Relaxed structures from a DFT study of SiMe3(NMe2) adsorbed on bare TaC(100)

They can include metastable forms and reference structures, such as a clean host or a free molecule. Learned potentials proposed many of the starting structures, and made any amorphous part.

A slab (C57H15NSiTa52), relaxed in r2SCAN+rVV10 with the first 52 atoms held:
126
Lattice="11.3545 0 0 0 11.3545 0 0 0 28" pbc="T T F"
C 0 0 5
Ta 2.184 0.437 5
C 4.367 0.873 5
Ta 6.551 1.31 5
C 8.734 1.747 5
Ta 10.918 2.184 5
C 1.747 2.62 5
Ta 3.93 3.057 5
C 6.114 3.494 5
Ta 8.298 3.93 5
C 10.481 4.367 5
Ta 1.31 4.804 5
C 3.494 5.241 5
Ta 5.677 5.677 5
C 7.861 6.114 5
Ta 10.044 6.551 5
C 0.873 6.987 5
Ta 3.057 7.424 5
C 5.241 7.861 5
Ta 7.424 8.298 5
C 9.608 8.734 5
Ta 0.437 9.171 5
C 2.62 9.608 5
Ta 4.804 10.044 5
C 6.987 10.481 5
Ta 9.171 10.918 5
Ta 0 0 7.227
C 2.184 0.437 7.227
Ta 4.367 0.873 7.227
C 6.551 1.31 7.227
Ta 8.734 1.747 7.227
C 10.918 2.184 7.227
Ta 1.747 2.62 7.227
C 3.93 3.057 7.227
Ta 6.114 3.494 7.227
C 8.298 3.93 7.227
Ta 10.481 4.367 7.227
C 1.31 4.804 7.227
Ta 3.494 5.241 7.227
C 5.677 5.677 7.227
Ta 7.861 6.114 7.227
C 10.044 6.551 7.227
Ta 0.873 6.987 7.227
C 3.057 7.424 7.227
Ta 5.241 7.861 7.227
C 7.424 8.298 7.227
Ta 9.608 8.734 7.227
C 0.437 9.171 7.227
Ta 2.62 9.608 7.227
C 4.804 10.044 7.227
Ta 6.987 10.481 7.227
C 9.171 10.918 7.227
Ta 2.181 0.44 9.389
Ta 6.553 1.304 9.385
Ta 10.918 2.183 9.387
Ta 3.926 3.069 9.386
Ta 8.299 3.934 9.39
Ta 1.313 4.803 9.394
Ta 5.67 5.711 9.42
Ta 10.034 6.547 9.388
Ta 3.093 7.425 9.418
Ta 7.392 8.285 9.418
Ta 0.441 9.172 9.383
Ta 4.811 10.01 9.406
Ta 9.175 10.919 9.386
C 0 -0.001 9.474
C 4.369 0.87 9.474
C 8.733 1.748 9.475
C 1.748 2.621 9.475
C 6.112 3.498 9.467
C 10.483 4.369 9.475
C 3.493 5.242 9.463
C 7.858 6.112 9.464
C 0.877 6.989 9.475
C 5.241 7.862 9.466
C 9.603 8.731 9.474
C 2.621 9.608 9.467
C 6.99 10.479 9.467
Ta 11.35 0.001 11.537
Ta 4.367 0.875 11.532
Ta 8.737 1.75 11.537
Ta 1.746 2.614 11.538
Ta 6.115 3.483 11.523
Ta 10.487 4.366 11.538
Ta 3.488 5.232 11.542
Ta 7.868 6.105 11.541
Ta 0.868 6.989 11.534
Ta 9.612 8.735 11.534
Ta 2.608 9.617 11.529
Ta 6.998 10.493 11.53
Ta 5.24 7.866 11.641
C 2.184 0.438 11.724
C 6.551 1.31 11.72
C 10.918 2.183 11.72
C 3.932 3.055 11.712
C 8.297 3.926 11.717
C 1.308 4.803 11.723
C 5.679 5.671 11.713
C 10.045 6.55 11.721
C 3.049 7.425 11.71
C 7.432 8.3 11.711
C 0.437 9.171 11.72
C 4.803 10.055 11.693
C 9.173 10.917 11.722
H 3.333 5.837 14.018
H 7.734 6.652 14.045
H 3.715 9.624 14.107
H 6.003 10.054 14.125
H 4.446 4.455 14.173
N 5.183 8.112 14.199
H 7.222 4.963 14.265
H 3.062 7.991 14.341
H 7.203 8.766 14.346
C 3.871 8.665 14.614
C 6.205 9.099 14.624
C 4.083 5.36 14.666
C 7.207 5.958 14.716
Si 5.468 6.553 15.076
H 3.545 5.052 15.566
H 7.804 5.917 15.632
H 3.844 8.857 15.694
H 6.162 9.277 15.705
C 5.378 6.863 16.924
H 4.398 7.212 17.257
H 6.134 7.563 17.285
H 5.563 5.907 17.425

A slab (C57H15NSiTa52), relaxed in r2SCAN+rVV10 with the first 52 atoms held:
126
Lattice="11.3545 0 0 0 11.3545 0 0 0 28" pbc="T T F"
C 0 0 5
Ta 2.184 0.437 5
C 4.367 0.873 5
Ta 6.551 1.31 5
C 8.734 1.747 5
Ta 10.918 2.184 5
C 1.747 2.62 5
Ta 3.93 3.057 5
C 6.114 3.494 5
Ta 8.298 3.93 5
C 10.481 4.367 5
Ta 1.31 4.804 5
C 3.494 5.241 5
Ta 5.677 5.677 5
C 7.861 6.114 5
Ta 10.044 6.551 5
C 0.873 6.987 5
Ta 3.057 7.424 5
C 5.241 7.861 5
Ta 7.424 8.298 5
C 9.608 8.734 5
Ta 0.437 9.171 5
C 2.62 9.608 5
Ta 4.804 10.044 5
C 6.987 10.481 5
Ta 9.171 10.918 5
Ta 0 0 7.227
C 2.184 0.437 7.227
Ta 4.367 0.873 7.227
C 6.551 1.31 7.227
Ta 8.734 1.747 7.227
C 10.918 2.184 7.227
Ta 1.747 2.62 7.227
C 3.93 3.057 7.227
Ta 6.114 3.494 7.227
C 8.298 3.93 7.227
Ta 10.481 4.367 7.227
C 1.31 4.804 7.227
Ta 3.494 5.241 7.227
C 5.677 5.677 7.227
Ta 7.861 6.114 7.227
C 10.044 6.551 7.227
Ta 0.873 6.987 7.227
C 3.057 7.424 7.227
Ta 5.241 7.861 7.227
C 7.424 8.298 7.227
Ta 9.608 8.734 7.227
C 0.437 9.171 7.227
Ta 2.62 9.608 7.227
C 4.804 10.044 7.227
Ta 6.987 10.481 7.227
C 9.171 10.918 7.227
Ta 2.187 0.44 9.389
Ta 6.55 1.308 9.392
Ta 10.919 2.179 9.383
Ta 3.93 3.057 9.387
Ta 8.293 3.942 9.389
Ta 1.311 4.8 9.386
Ta 5.682 5.676 9.392
Ta 10.03 6.582 9.419
Ta 3.051 7.422 9.385
Ta 7.458 8.303 9.42
Ta 0.403 9.164 9.406
Ta 4.814 10.049 9.385
Ta 9.173 10.882 9.416
C 0 -0.001 9.468
C 4.367 0.873 9.475
C 8.736 1.743 9.475
C 1.746 2.621 9.474
C 6.115 3.492 9.475
C 10.478 4.372 9.474
C 3.495 5.242 9.475
C 7.859 6.116 9.462
C 0.871 6.985 9.467
C 5.244 7.863 9.467
C 9.609 8.734 9.466
C 2.616 9.606 9.474
C 6.989 10.481 9.465
Ta 0.009 0.012 11.53
Ta 4.361 0.874 11.538
Ta 8.735 1.751 11.535
Ta 1.748 2.625 11.537
Ta 6.112 3.487 11.538
Ta 10.482 4.362 11.533
Ta 3.497 5.238 11.537
Ta 7.851 6.107 11.542
Ta 0.885 6.977 11.529
Ta 5.229 7.861 11.523
Ta 2.622 9.608 11.532
Ta 6.979 10.486 11.54
Ta 9.612 8.734 11.641
C 2.185 0.436 11.724
C 6.55 1.312 11.723
C 10.917 2.183 11.72
C 3.93 3.057 11.72
C 8.297 3.929 11.72
C 1.31 4.802 11.722
C 5.672 5.678 11.716
C 10.047 6.543 11.709
C 3.056 7.424 11.72
C 7.417 8.297 11.712
C 0.447 9.173 11.692
C 4.802 10.043 11.713
C 9.17 10.926 11.711
H 8.501 6.171 14.005
H 6.791 6.661 14.139
H 0.475 8.026 14.099
H 11.316 10.298 14.126
H 7.507 10.543 14.065
N 9.859 8.774 14.195
H 10.588 6.779 14.338
H 6.161 9.406 14.282
H 9.658 10.887 14.345
C 7.76 6.674 14.644
C 10.889 7.79 14.609
C 10.358 10.103 14.622
C 7.083 9.779 14.733
Si 8.316 8.411 15.072
H 7.67 6.054 15.54
H 11.077 7.841 15.688
H 10.538 10.132 15.704
H 6.816 10.303 15.655
C 8.645 8.422 16.919
H 9.34 7.642 17.236
H 9.008 9.381 17.291
H 7.693 8.224 17.421

A slab (C57H15NSiTa52), relaxed in r2SCAN+rVV10 with the first 52 atoms held:
126
Lattice="11.3545 0 0 0 11.3545 0 0 0 28" pbc="T T F"
C 0 0 5
Ta 2.184 0.437 5
C 4.367 0.873 5
Ta 6.551 1.31 5
C 8.734 1.747 5
Ta 10.918 2.184 5
C 1.747 2.62 5
Ta 3.93 3.057 5
C 6.114 3.494 5
Ta 8.298 3.93 5
C 10.481 4.367 5
Ta 1.31 4.804 5
C 3.494 5.241 5
Ta 5.677 5.677 5
C 7.861 6.114 5
Ta 10.044 6.551 5
C 0.873 6.987 5
Ta 3.057 7.424 5
C 5.241 7.861 5
Ta 7.424 8.298 5
C 9.608 8.734 5
Ta 0.437 9.171 5
C 2.62 9.608 5
Ta 4.804 10.044 5
C 6.987 10.481 5
Ta 9.171 10.918 5
Ta 0 0 7.227
C 2.184 0.437 7.227
Ta 4.367 0.873 7.227
C 6.551 1.31 7.227
Ta 8.734 1.747 7.227
C 10.918 2.184 7.227
Ta 1.747 2.62 7.227
C 3.93 3.057 7.227
Ta 6.114 3.494 7.227
C 8.298 3.93 7.227
Ta 10.481 4.367 7.227
C 1.31 4.804 7.227
Ta 3.494 5.241 7.227
C 5.677 5.677 7.227
Ta 7.861 6.114 7.227
C 10.044 6.551 7.227
Ta 0.873 6.987 7.227
C 3.057 7.424 7.227
Ta 5.241 7.861 7.227
C 7.424 8.298 7.227
Ta 9.608 8.734 7.227
C 0.437 9.171 7.227
Ta 2.62 9.608 7.227
C 4.804 10.044 7.227
Ta 6.987 10.481 7.227
C 9.171 10.918 7.227
Ta 2.188 0.437 9.386
Ta 6.548 1.313 9.389
Ta 10.92 2.177 9.385
Ta 3.93 3.057 9.387
Ta 8.293 3.942 9.386
Ta 1.312 4.807 9.391
Ta 5.68 5.676 9.393
Ta 10.037 6.585 9.42
Ta 3.047 7.42 9.388
Ta 7.46 8.298 9.417
Ta 0.405 9.158 9.418
Ta 4.808 10.045 9.384
Ta 9.178 10.884 9.406
C 4.367 0.872 9.474
C 8.736 1.743 9.474
C 1.746 2.621 9.475
C 6.114 3.494 9.475
C 10.479 4.371 9.467
C 3.495 5.242 9.475
C 7.861 6.116 9.464
C 0.871 6.985 9.464
C 5.244 7.863 9.475
C 9.608 8.735 9.466
C 2.616 9.605 9.474
C 6.988 10.481 9.467
C 0.003 11.352 9.467
Ta 0.01 0.012 11.53
Ta 4.363 0.874 11.537
Ta 8.734 1.748 11.532
Ta 1.749 2.623 11.537
Ta 6.113 3.488 11.538
Ta 10.482 4.356 11.523
Ta 3.5 5.239 11.538
Ta 7.855 6.105 11.541
Ta 0.88 6.978 11.541
Ta 5.235 7.862 11.534
Ta 2.625 9.608 11.534
Ta 6.975 10.49 11.529
Ta 9.607 8.738 11.642
C 2.186 0.436 11.722
C 6.551 1.311 11.724
C 10.918 2.183 11.72
C 3.93 3.056 11.72
C 8.299 3.929 11.713
C 1.31 4.799 11.716
C 5.675 5.677 11.723
C 10.046 6.544 11.713
C 3.058 7.423 11.72
C 7.416 8.298 11.71
C 0.445 9.173 11.71
C 4.804 10.044 11.72
C 9.169 10.928 11.692
H 7.729 6.676 14.034
H 0.774 7.557 14.037
H 8.071 10.479 14.111
H 10.354 10.935 14.113
H 8.851 5.307 14.22
H 0.261 5.862 14.21
N 9.557 8.983 14.194
H 7.438 8.838 14.341
H 0.215 9.662 14.341
C 8.24 9.521 14.615
C 10.568 9.985 14.615
C 8.486 6.222 14.692
C 0.249 6.843 14.69
Si 9.867 7.429 15.072
H 7.954 5.936 15.603
H 0.851 6.774 15.599
H 8.214 9.709 15.695
H 10.52 10.167 15.696
C 9.804 7.749 16.92
H 8.832 8.104 17.266
H 10.569 8.447 17.264
H 9.993 6.795 17.423

A slab (C57H15NSiTa52), relaxed in r2SCAN+rVV10 with the first 52 atoms held:
126
Lattice="11.3545 0 0 0 11.3545 0 0 0 28" pbc="T T F"
C 0 0 5
Ta 2.184 0.437 5
C 4.367 0.873 5
Ta 6.551 1.31 5
C 8.734 1.747 5
Ta 10.918 2.184 5
C 1.747 2.62 5
Ta 3.93 3.057 5
C 6.114 3.494 5
Ta 8.298 3.93 5
C 10.481 4.367 5
Ta 1.31 4.804 5
C 3.494 5.241 5
Ta 5.677 5.677 5
C 7.861 6.114 5
Ta 10.044 6.551 5
C 0.873 6.987 5
Ta 3.057 7.424 5
C 5.241 7.861 5
Ta 7.424 8.298 5
C 9.608 8.734 5
Ta 0.437 9.171 5
C 2.62 9.608 5
Ta 4.804 10.044 5
C 6.987 10.481 5
Ta 9.171 10.918 5
Ta 0 0 7.227
C 2.184 0.437 7.227
Ta 4.367 0.873 7.227
C 6.551 1.31 7.227
Ta 8.734 1.747 7.227
C 10.918 2.184 7.227
Ta 1.747 2.62 7.227
C 3.93 3.057 7.227
Ta 6.114 3.494 7.227
C 8.298 3.93 7.227
Ta 10.481 4.367 7.227
C 1.31 4.804 7.227
Ta 3.494 5.241 7.227
C 5.677 5.677 7.227
Ta 7.861 6.114 7.227
C 10.044 6.551 7.227
Ta 0.873 6.987 7.227
C 3.057 7.424 7.227
Ta 5.241 7.861 7.227
C 7.424 8.298 7.227
Ta 9.608 8.734 7.227
C 0.437 9.171 7.227
Ta 2.62 9.608 7.227
C 4.804 10.044 7.227
Ta 6.987 10.481 7.227
C 9.171 10.918 7.227
Ta 2.186 0.43 9.385
Ta 6.551 1.31 9.387
Ta 10.913 2.196 9.387
Ta 3.932 3.06 9.39
Ta 8.301 3.93 9.394
Ta 1.302 4.838 9.42
Ta 5.667 5.674 9.388
Ta 10.08 6.551 9.418
Ta 3.025 7.412 9.418
Ta 7.428 8.299 9.384
Ta 0.444 9.137 9.406
Ta 4.808 10.045 9.386
Ta 9.168 10.921 9.389
C 4.366 0.874 9.475
C 8.735 1.747 9.475
C 1.745 2.624 9.467
C 6.116 3.495 9.475
C 10.481 4.369 9.463
C 3.491 5.238 9.464
C 7.865 6.116 9.475
C 0.874 6.988 9.466
C 5.236 7.858 9.474
C 9.608 8.734 9.467
C 2.623 9.605 9.467
C 6.987 10.48 9.474
C 0.002 11.351 9.474
Ta 0 0.002 11.532
Ta 4.37 0.877 11.537
Ta 8.733 1.741 11.538
Ta 1.748 2.609 11.523
Ta 6.12 3.492 11.538
Ta 10.476 4.358 11.542
Ta 3.501 5.231 11.541
Ta 7.855 6.115 11.534
Ta 5.245 7.861 11.534
Ta 9.595 8.743 11.529
Ta 2.631 9.619 11.53
Ta 6.983 10.482 11.537
Ta 0.873 6.992 11.641
C 2.184 0.436 11.72
C 6.551 1.309 11.72
C 10.919 2.182 11.712
C 3.93 3.052 11.716
C 8.295 3.93 11.723
C 1.312 4.797 11.712
C 5.678 5.676 11.72
C 10.036 6.551 11.71
C 3.065 7.426 11.71
C 7.424 8.297 11.72
C 0.435 9.182 11.692
C 4.806 10.044 11.722
C 9.172 10.919 11.724
H 10.323 4.957 14.023
H 3.374 5.783 14.046
H 10.706 8.75 14.105
H 1.641 9.18 14.117
H 0.086 3.579 14.177
H 2.858 4.095 14.247
N 0.821 7.238 14.195
H 10.055 7.116 14.341
H 2.841 7.892 14.342
C 10.864 7.791 14.612
C 1.843 8.226 14.618
C 11.077 4.484 14.669
C 2.845 5.083 14.71
Si 1.107 5.68 15.072
H 10.544 4.177 15.573
H 3.442 5.03 15.625
H 10.839 7.982 15.692
H 1.798 8.406 15.699
C 1.019 5.993 16.92
H 0.039 6.34 17.252
H 1.774 6.695 17.278
H 1.207 5.039 17.423

A slab (C57H15NSiTa52), relaxed in rev-vdW-DF2 with the first 52 atoms held:
126
Lattice="11.3795 0 0 0 11.3795 0 0 0 28.0616" pbc="T T F"
C 0 0 5.011
Ta 2.189 0.438 5.011
C 4.377 0.875 5.011
Ta 6.565 1.313 5.011
C 8.753 1.751 5.011
Ta 10.942 2.189 5.011
C 1.751 2.626 5.011
Ta 3.939 3.064 5.011
C 6.128 3.502 5.011
Ta 8.316 3.939 5.011
C 10.504 4.377 5.011
Ta 1.313 4.815 5.011
C 3.502 5.253 5.011
Ta 5.69 5.69 5.011
C 7.878 6.128 5.011
Ta 10.066 6.565 5.011
C 0.875 7.002 5.011
Ta 3.064 7.44 5.011
C 5.253 7.878 5.011
Ta 7.44 8.316 5.011
C 9.629 8.753 5.011
Ta 0.438 9.191 5.011
C 2.626 9.629 5.011
Ta 4.815 10.066 5.011
C 7.002 10.504 5.011
Ta 9.191 10.942 5.011
Ta 0 0 7.243
C 2.189 0.438 7.243
Ta 4.377 0.875 7.243
C 6.565 1.313 7.243
Ta 8.753 1.751 7.243
C 10.942 2.189 7.243
Ta 1.751 2.626 7.243
C 3.939 3.064 7.243
Ta 6.128 3.502 7.243
C 8.316 3.939 7.243
Ta 10.504 4.377 7.243
C 1.313 4.815 7.243
Ta 3.502 5.253 7.243
C 5.69 5.69 7.243
Ta 7.878 6.128 7.243
C 10.066 6.565 7.243
Ta 0.875 7.002 7.243
C 3.064 7.44 7.243
Ta 5.253 7.878 7.243
C 7.44 8.316 7.243
Ta 9.629 8.753 7.243
C 0.438 9.191 7.243
Ta 2.626 9.629 7.243
C 4.815 10.066 7.243
Ta 7.002 10.504 7.243
C 9.191 10.942 7.243
Ta 2.186 0.436 9.413
Ta 6.564 1.344 9.437
Ta 10.934 2.185 9.41
Ta 3.969 3.071 9.428
Ta 8.286 3.932 9.44
Ta 1.318 4.816 9.409
Ta 5.701 5.662 9.438
Ta 10.064 6.567 9.414
Ta 3.063 7.444 9.41
Ta 7.443 8.308 9.412
Ta 0.438 9.191 9.411
Ta 4.814 10.069 9.408
Ta 9.192 10.944 9.416
C 0 0 9.495
C 4.377 0.876 9.488
C 8.752 1.75 9.484
C 1.755 2.628 9.495
C 6.127 3.502 9.488
C 10.501 4.375 9.488
C 3.504 5.254 9.488
C 7.88 6.125 9.484
C 0.875 7.002 9.495
C 5.255 7.874 9.495
C 9.628 8.755 9.496
C 2.627 9.629 9.495
C 7.001 10.508 9.496
Ta 4.368 0.864 11.558
Ta 8.762 1.745 11.567
Ta 1.749 2.626 11.562
Ta 10.514 4.378 11.553
Ta 3.491 5.261 11.558
Ta 7.887 6.134 11.567
Ta 0.873 7.005 11.567
Ta 5.251 7.882 11.564
Ta 9.631 8.759 11.567
Ta 2.625 9.625 11.567
Ta 7.002 10.499 11.565
Ta 0.006 11.378 11.567
C 2.187 0.438 11.746
C 6.565 1.305 11.736
C 10.944 2.189 11.737
C 3.929 3.062 11.72
Ta 6.125 3.501 11.667
C 8.323 3.94 11.739
C 1.314 4.815 11.743
C 5.688 5.697 11.735
C 10.071 6.565 11.74
C 3.064 7.442 11.745
C 7.442 8.317 11.744
C 0.438 9.191 11.744
C 4.815 10.067 11.743
C 9.192 10.94 11.745
H 8.19 1.609 14.078
H 4.369 1.968 14.149
H 3.927 4.272 14.137
H 7.343 6.02 14.06
N 5.881 3.452 14.241
H 9.573 2.733 14.265
H 9.046 5.507 14.296
H 6.02 1.322 14.374
H 5.221 5.482 14.385
C 5.336 2.132 14.656
C 8.653 2.365 14.743
C 4.882 4.474 14.655
C 8.042 5.5 14.746
Si 7.446 3.756 15.129
H 8.943 1.826 15.658
H 5.147 2.097 15.745
H 4.684 4.427 15.742
H 8.079 6.115 15.659
C 7.118 3.691 16.985
H 6.761 2.709 17.327
H 6.408 4.458 17.326
H 8.075 3.884 17.498

A slab (C57H15NSiTa52), relaxed in vdW-DF2 with the first 52 atoms held:
126
Lattice="11.6168 0 0 0 11.6168 0 0 0 28.6468" pbc="T T F"
C 0 0 5.116
Ta 2.235 0.447 5.116
C 4.468 0.893 5.116
Ta 6.702 1.34 5.116
C 8.936 1.787 5.116
Ta 11.17 2.235 5.116
C 1.787 2.68 5.116
Ta 4.021 3.128 5.116
C 6.255 3.575 5.116
Ta 8.49 4.021 5.116
C 10.723 4.468 5.116
Ta 1.34 4.915 5.116
C 3.575 5.362 5.116
Ta 5.808 5.808 5.116
C 8.043 6.255 5.116
Ta 10.276 6.702 5.116
C 0.893 7.148 5.116
Ta 3.128 7.596 5.116
C 5.362 8.043 5.116
Ta 7.596 8.49 5.116
C 9.83 8.936 5.116
Ta 0.447 9.383 5.116
C 2.68 9.83 5.116
Ta 4.915 10.276 5.116
C 7.148 10.723 5.116
Ta 9.383 11.17 5.116
Ta 0 0 7.394
C 2.235 0.447 7.394
Ta 4.468 0.893 7.394
C 6.702 1.34 7.394
Ta 8.936 1.787 7.394
C 11.17 2.235 7.394
Ta 1.787 2.68 7.394
C 4.021 3.128 7.394
Ta 6.255 3.575 7.394
C 8.49 4.021 7.394
Ta 10.723 4.468 7.394
C 1.34 4.915 7.394
Ta 3.575 5.362 7.394
C 5.808 5.808 7.394
Ta 8.043 6.255 7.394
C 10.276 6.702 7.394
Ta 0.893 7.148 7.394
C 3.128 7.596 7.394
Ta 5.362 8.043 7.394
C 7.596 8.49 7.394
Ta 9.83 8.936 7.394
C 0.447 9.383 7.394
Ta 2.68 9.83 7.394
C 4.915 10.276 7.394
Ta 7.148 10.723 7.394
C 9.383 11.17 7.394
Ta 2.23 0.444 9.597
Ta 6.697 1.368 9.616
Ta 11.167 2.232 9.593
Ta 4.05 3.134 9.614
Ta 8.461 4.014 9.618
Ta 1.342 4.915 9.592
Ta 5.815 5.782 9.615
Ta 10.279 6.705 9.596
Ta 3.126 7.6 9.596
Ta 7.596 8.488 9.593
Ta 0.447 9.383 9.595
Ta 4.915 10.277 9.592
Ta 9.385 11.168 9.598
C 0 0.001 9.715
C 4.466 0.892 9.707
C 8.936 1.784 9.704
C 1.791 2.682 9.713
C 6.255 3.574 9.711
C 10.72 4.467 9.709
C 3.574 5.364 9.708
C 8.045 6.256 9.709
C 0.894 7.148 9.715
C 5.363 8.038 9.715
C 9.828 8.937 9.716
C 2.682 9.829 9.716
C 7.147 10.727 9.715
Ta 4.458 0.882 11.803
Ta 8.946 1.778 11.806
Ta 1.785 2.682 11.81
Ta 10.728 4.469 11.805
Ta 3.563 5.371 11.805
Ta 8.05 6.266 11.808
Ta 0.888 7.151 11.815
Ta 5.362 8.044 11.813
Ta 9.831 8.942 11.817
Ta 2.68 9.823 11.816
Ta 7.147 10.721 11.813
Ta 0.007 11.615 11.816
Ta 6.259 3.574 11.886
C 2.234 0.448 11.987
C 6.703 1.335 11.982
C 11.17 2.234 11.982
C 4.015 3.127 11.968
C 8.495 4.023 11.976
C 1.341 4.915 11.986
C 5.808 5.814 11.981
C 10.278 6.702 11.984
C 3.128 7.596 11.987
C 7.596 8.489 11.987
C 0.447 9.383 11.989
C 4.915 10.277 11.987
C 9.383 11.169 11.986
H 9.253 2.546 14.454
H 8.519 5.593 14.53
H 4.418 2.114 14.561
H 4.103 4.453 14.593
H 5.99 1.376 14.91
N 5.992 3.513 14.865
H 5.435 5.577 14.898
C 5.326 2.202 15.162
C 5.016 4.61 15.173
H 8.301 1.353 15.36
C 8.755 2.346 15.407
C 8.248 5.421 15.575
Si 7.517 3.703 15.845
H 7.571 6.219 15.89
H 5.035 2.12 16.218
H 9.539 2.31 16.171
H 4.733 4.624 16.235
H 9.168 5.519 16.161
C 7.105 3.529 17.692
H 6.747 2.529 17.948
H 6.353 4.25 18.025
H 8.011 3.71 18.279
